Simulation summary

The (100) surface plane of CoZr<sub>3</sub>Si<sub>2</sub> (Pnma, #62) (10.5 Å thick film) was studied in r2SCAN, where its γ<sub>surf</sub> equals 1.9 J m-2.
Fe3Pt5 (P2/m) was studied in PBEsol, where its lattice constant a equals 5.386 Å, its unit-cell parameter b equals 3.819 Å and its cell parameter along the c axis equals 5.398 Å.
A neutral yttrium self-interstitial in RhY<sub>3</sub>Si<sub>3</sub> (P-1, #2) (28-atom simulation cell, with respect to the elemental phases) was studied in BEEF-vdW (remark: doubtful: it includes the strain energy of another functional's geometry), where its formation energy equals 4.2 eV.
Within LDA (VWN), Au<sub>3</sub>Mn (P6<sub>3</sub>/mmc, #194) (remark: not the ground state) is found to have a magnetic moment of 1.1 μB per atom.